Computed values

crystal; case; functional; remark; I–Hf bond length [angstrom]; length of the I-Ni bond to the substrate [angstrom]; height along the surface normal, measured from the adsorbate-free slab's topmost heavy atom [angstrom]
pristine NiSi(010) in the Pnma setting with b as the smallest lattice parameter; "I atom (in HfI2; bonded to Hf, and to Ni of the surface; one of 2 alike) of reacted HfI4 (split into HfI2 (on Ni and Si), I (on Ni) and I (on Si)), coverage 0.89 per nm²"; r²SCAN+rVV10; "the thin slab distorts; the surface is metastable, as it has a lower form; other products may be lower"; 2.85; 2.81; 2.6